Calculated properties

- transfer of H from adsorbed Rh(Me-amd)(CO)₂ to the surface, giving Rh(CH₃NC(CH₃)NCH₂)(CO)₂* and H*, on Rh(111) carrying 6.4 CH₃ per nm², 1.57 nm² cell, Me-amd: N,N'-dimethylacetamidinate: r²SCAN+rVV10//rev-vdW-DF2 (remark: the same calculation in rev-vdW-DF2 missed its lab check on clean surfaces' barriers; the slab's lower magnetic state isn't used) forward barrier Ea,fwd, referenced to the adsorbed reactant 0.97 eV, change in transition-state energy from the clean surface, with both energies relative to the gas 1.40 eV
- O on N's site with added H near the interface of pseudomorphic Al0.25Ga0.75N on GaN(0001), Al₀.₂₅Ga₀.₇₅N/GaN interface 1, gallium-polar (0001) orientation of the GaN, 4.2 Å into the GaN: HISS (remark: one site in one model; not checked against measurements) hydrogen binding energy (positive when bound, relative to the free atom) for a charge-conserving reaction at q = +1 -0.71 eV
- surface reaction CH₃OH* → CH₂OH* + H* over Ru(10-15) at a chd coverage of 1.2 per nm², 1.69 nm² cell, chd: 1,3-cyclohexadiene: harmonic transition-state theory on RPBE//rev-vdW-DF2 (remark: any barrier to entering the layer is left out) log10 of the reactive sticking probability at 300 °C, assuming no blocking by the layer -10.0
- the gas-phase dissociative ionization e⁻ + CoCp(CO)(py) → CoCp(py) + CO⁺ + 2 e⁻, py: pyridine: B2GP-PLYP-D3(BJ)//ωB97X-D3(BJ) (remark: not checked against measurements; the double hybrid and the other functionals disagree; a ground state's spin is unsure; spin-contaminated) thermochemical threshold at 0 K 14.48 eV
- gaseous IrCp(vtms), name: (cyclopentadienyl)(vinyltrimethylsilane)iridium: G0W0@ωB97X-D3(BJ)//ωB97X-D3(BJ) (remark: not checked against measurements) binding energy of occupied level 1 counted down from the HOMO, degenerate levels counted once 6.5 eV, binding energy of occupied level 2 counted down from the HOMO, degenerate levels counted once 7.6 eV, binding energy of occupied level 3 counted down from the HOMO, degenerate levels counted once 8.1 eV, binding energy of occupied level 4 counted down from the HOMO, degenerate levels counted once 8.3 eV, binding energy of occupied level 5 counted down from the HOMO, degenerate levels counted once 9.3 eV, binding energy of occupied level 6 counted down from the HOMO, degenerate levels counted once 10.0 eV
- AlP (F-43m) with Te on 3.12% of the P sites (7.6×10²⁰ cm⁻³), periodic array of neutral dopants, at the undoped r2SCAN lattice, no spin-orbit coupling: TASK on r²SCAN geometries (remark: not checked against measurements) electron–dopant coupling strength (RMS matrix element × cell volume, Δk = 1.15 Å⁻¹, 0.00 eV from the CB edge) 120 eV Å³
- amorphous In-Zn mixed oxide with a molar In-to-Zn ratio of 1:2, In atom (bonded to 6 O; 3.48 Å from the defect) at an O vacancy holding one H (charge +1; as H on metal; the missing O was bonded to 4 Zn; nearest metals Zn at 1.9 Å, Zn at 1.9 Å, Zn at 2.4 Å, Zn at 3.1 Å and Zn at 3.2 Å): r²SCAN (remark: such values missed their lab check, which had only other elements; a learned potential made the glass; the sign means little, as η is near 1) indium-115 quadrupolar coupling C_Q -191 MHz, EFG asymmetry parameter η 0.90
- baddeleyite-type HfO₂, Ba_Hf-Zr_Hf, charge -1, spin 1/2, about C1 symmetry, nucleus: Ba with 8 O at 2.38 to 3.28 Å, part of the defect, 4.43 Å from the atom with the most spin: PBEsol on HSE06 geometries (remark: this charge is never the stable one) ¹³⁷Ba nuclear quadrupole coupling constant -117 MHz, integrated spin magnetization in the atom's Voronoi volume 0.028 electrons